Simulation summary

low-density a-InGaZnO4 (ρ = 4.75 g/cm³), O atom (bonded to 1 In, 1 Ga and 1 Zn; 2.27 Å from the defect) at an O vacancy holding one H (charge -1; as H on metal; the missing O was bonded to 1 In, 1 Ga and 2 Zn; nearest metals Zn at 1.7 Å, Ga at 2.0 Å, Zn at 2.3 Å, In at 2.5 Å and Zn at 3.2 Å) by LAK on r2SCAN geometries (remark: such values missed their lab check; a learned potential made the glass; it may ionize in a larger cell; metals trap two of the electrons, and in HSE06 such forms are almost never as stable as charge +1) -> C_Q(¹⁷O) 4.65 MHz